Formula & Space group & System & Functional & Result \\
\hline
B2 AuMg & - & +2.25% biaxial strain parallel to (001) & r2SCAN meta-GGA & min. optical phonon freq. at Γ (imag. as negative) 190.1 cm-1 \\
HfZr4Cu & P4/mmm & - & HSE06 hybrid DFT & min. optical phonon freq. at Γ (imag. as negative) 69.19 cm-1 \\
Ti$_{3}$Cu & P4/mmm & - & DFT (PBEsol) & min. optical phonon freq. at Γ (imag. as negative) 142.5 cm-1 \\
monoclinic tungsten trioxide & P2$_{1}$/c & uniaxial strain ∥ [100]: -3%, transverse dimensions constant & HSE06 hybrid DFT & min. optical phonon freq. at Γ (imag. as negative) 39.48 cm-1 \\
Ag$_{2}$HgGeS$_{3}$Te & Cm & -1.5% biaxial strain parallel to (001) & optPBE-vdW & min. optical phonon freq. at Γ (imag. as negative) 14.67 cm-1 \\
MgPt6Sn & P4/mmm & - & HSE06 hybrid DFT & min. optical phonon freq. at Γ (imag. as negative) 75.19 cm-1 \\
BaSrCdMoO6 & F-43m & - & vdW-DF-C09 & min. optical phonon freq. at Γ (imag. as negative) -162.9 cm-1 \\
ordered Cd$_{0.8}$Hg$_{0.2}$Se$_{0.2}$Te$_{0.8}$ & I$\bar{4}$ & -1.2% uniaxial strain parallel to [110] & PET-MAD-S 1.6 (machine-learned potential) & min. optical phonon freq. at Γ (imag. as negative) 31.31 cm-1 \\
Ca$_{2}$SF$_{2}$ & P$\bar{3}$m1 & sheared by +3% between the [0001] and [1$\bar{1}$00] axes & DFT (PBEsol) & min. optical phonon freq. at Γ (imag. as negative) 150.2 cm-1; one-third of the trace of the high-frequency dielectric tensor 3.450; directionally averaged long-wavelength refractive index 1.857 \\
ordered Sn$_{0.5}$Si$_{0.125}$Ge$_{0.375}$ & Pmm2 & - & DFT (PBEsol) & min. optical phonon freq. at Γ (imag. as negative) 29.81 cm-1 \\
SiGe4C & P3m1 & +1.5% uniaxial strain along [1-100] & PET-MAD-S 1.6 (machine-learned potential) & min. optical phonon freq. at Γ (imag. as negative) 66.53 cm-1 \\
Sc$_{2}$O$_{2}$Se & P$\bar{3}$m1 & -3% uniaxial strain parallel to [0001] & r2SCAN meta-GGA & min. optical phonon freq. at Γ (imag. as negative) 163.7 cm-1 \\